{"formula": "Mn3Co5Ni2", "sg": "P4/mmm", "xc": "optB88-vdW", "remark": "not the ground state", "density of states within about 0.4 eV of the Fermi energy [states/eV per atom]": 1.452, "spin polarisation near the Fermi level [%]": -4.65, "largest local magnetic moment (spin contribution) [μ_B]": 1.568}
{"formula": "Zr10Ga6C", "sg": "P-31m", "case": "point defect Ti(Zr) (site 3 of 3), 10% Ti substitution", "xc": "r²SCAN+SOC", "density of states within about 0.4 eV of the Fermi energy [states/eV per atom]": 0.754}
{"formula": "SrLaIr", "sg": "P3m1", "case": "neutral La-on-Ir antisite, 27-atom cell", "xc": "r²SCAN+SOC", "density of states within about 0.4 eV of the Fermi energy [states/eV per atom]": 0.697}
{"formula": "B6N3P2As", "sg": "P3m1", "case": "neutral point defect P(B) (site 5 of 6), 48 atoms per supercell", "xc": "r²SCAN+SOC", "density of states within about 0.4 eV of the Fermi energy [states/eV per atom]": 0.097}
{"formula": "VIr7", "sg": "Fm-3m", "case": "neutral V-on-Ir antisite (next to 10 Ir and 2 V), 32-atom cell", "xc": "HISS", "density of states within about 0.4 eV of the Fermi energy [states/eV per atom]": 0.601}
{"formula": "V4W5", "sg": "I4/mmm", "case": "point defect Ti(V), 25% Ti substitution", "xc": "DFT-LDA", "density of states within about 0.4 eV of the Fermi energy [states/eV per atom]": 0.904}
{"formula": "Sr3Pt4Zn4", "sg": "I-43m", "case": "point defect Ba(Sr), 16.7% Ba substitution", "xc": "GGA-PBEsol", "density of states within about 0.4 eV of the Fermi energy [states/eV per atom]": 0.361}
{"formula": "Pd3In", "sg": "Pm-3m", "case": "Pb substituting for Pd, 1 in 24", "xc": "TM", "density of states within about 0.4 eV of the Fermi energy [states/eV per atom]": 0.537}
{"formula": "Tl2WCl4Br2", "sg": "C2/m", "case": "neutral point defect Cl(Br), 36 atoms per supercell", "xc": "DFT-LDA", "density of states within about 0.4 eV of the Fermi energy [states/eV per atom]": 0.788}
{"formula": "HfNb2WN4", "sg": "P-6m2", "xc": "r²SCAN", "density of states within about 0.4 eV of the Fermi energy [states/eV per atom]": 0.349}
{"formula": "ordered Ta0.5Nb0.5Al", "sg": "P4/mmm", "xc": "r²SCAN", "density of states within about 0.4 eV of the Fermi energy [states/eV per atom]": 0.454}
{"formula": "ScFeCo2C", "sg": "P4/mmm", "xc": "r²SCAN", "remark": "doubtful", "density of states within about 0.4 eV of the Fermi energy [states/eV per atom]": 0.495, "spin polarisation near the Fermi level [%]": -9.85, "largest local magnetic moment (spin contribution) [μ_B]": 1.632}